First-principles data

rhombohedral Hf₂VIr₃ [R3̄m] / DFT (r2SCAN) / volume: 16.3 Å3/atom
tetragonal Li₃SrCuN₂ [I4₁md] / hybrid DFT (HSE06) / theoretical band gap: 1.34 eV
trigonal CoMn₂O₆ [P3̄1m] / r2SCAN with spin–orbit coupling / Co orbital magnetic moment (spin quantization axis along c): 0.016 Bohr magnetons / Mn orbital magnetic moment (spin quantization axis along c): -0.016 Bohr magnetons / Co orbital moment for magnetization along [1 1̄ 0]: 0.054 Bohr magnetons / Mn orbital moment for magnetization along [1 1̄ 0]: -0.014 Bohr magnetons
orthorhombic SrGdAuTe₃ [Cmcm] / r2SCAN+rVV10 / zz component of the Sr electric-field-gradient tensor in its principal axis system: -2.05 ×10²¹ V/m² / Sr quadrupolar asymmetry parameter ηQ: 0.08 / magnitude of CQ(Sr): 15.1 MHz / highest Sr NQR frequency: 2.51 MHz / zz component of the Gd electric-field-gradient tensor in its principal axis system: -4.31 ×10²¹ V/m² / Gd quadrupolar asymmetry parameter ηQ: 0.93
rhombohedral Y₈C₃OSe₄ [R3̄m] / DFT (r2SCAN) / Y 4d electron count per atom (filled states): 1.8 / EF-referenced center of mass of the occupied Y 4d partial DOS: -3.27 eV / C 2p electron count per atom (filled states): 3.4 / EF-referenced center of mass of the occupied C 2p partial DOS: -2.20 eV / O 2p electron count per atom (filled states): 5.0 / EF-referenced center of mass of the occupied O 2p partial DOS: -5.59 eV
triclinic BiAs₂S₄ [P1] / r2SCAN with spin–orbit coupling / valence-band spin splitting Δv: 39 meV / energy separation of the spin-split conduction bands: 320 meV
cubic ordered CsHg₀.₅Zn₀.₅F₃ [Fm3̄m] / DFT (r2SCAN) / volume: 16.9 Å3/atom
TiNb4Rh5 [P4/mmm] / DFT (r2SCAN) / theoretical band gap: 0.00 eV
tetragonal Y₂CrZnC [P4/mmm] / DFT (r2SCAN) / net magnetization: 0.48 μ_B/atom
orthorhombic Fr₅NbO₄F₂ [Amm2] / r2SCAN+rVV10 / n-type DOS effective mass: 0.42 m_e / effective density of states in the conduction band at 300 K: 6.8e+18 per cm³ / energy difference between the first and second conduction bands: 1.34 eV / hole effective mass: 4.2 m_e / density of states effective mass of holes: 11 m_e / VB effective density of states at 300 K: 9.4e+20 per cm³
triclinic CsS₃ [P1̄] / r2SCAN+rVV10 / mean Cs Bader volume: 37.2 Å3 / mean S Bader volume: 28.9 Å3
hexagonal Cu₃Ag [P6₃/mmc] / DFT (r2SCAN) / interband part of Im ε(ω) at a photon energy of 3 eV: 6.9 / interband part of Im ε(ω) at a photon energy of 5 eV: 4.0
monoclinic NiSb₂Se₄ [C2/m] / r2SCAN+rVV10 / elastic constant C44: 3.2 GPa / elastic constant C55: 11.7 GPa / elastic constant C66: 40.6 GPa / elastic constant C15: 3.5 GPa / elastic constant C25: 0.8 GPa / elastic constant C35: 0.6 GPa
Hf4AlP [P4/mcc] / DFT (r2SCAN) / Hf 5d electron count per atom (filled states): 3.1 / EF-referenced center of mass of the occupied Hf 5d partial DOS: -1.63 eV / Al 3p electron count per atom (filled states): 2.4 / EF-referenced center of mass of the occupied Al 3p partial DOS: -2.44 eV / P 3p electron count per atom (filled states): 3.6 / EF-referenced center of mass of the occupied P 3p partial DOS: -4.56 eV
TaNb4Si3 [I4/mcm] / DFT (r2SCAN) / CIE 1976 lightness: 78 / CIE a*: 0.00 / color parameter b*: 2 / metric chroma C*ab: 2
orthorhombic TiAsSe [Immm] / DFT (r2SCAN) / volume-normalised absorption cross-section of a small spherical particle in water over 400–700 nm: 9.3 μm²/μm³ / volume-normalised absorption cross-section of a small spherical particle in water over 700–1350 nm: 3.7 μm²/μm³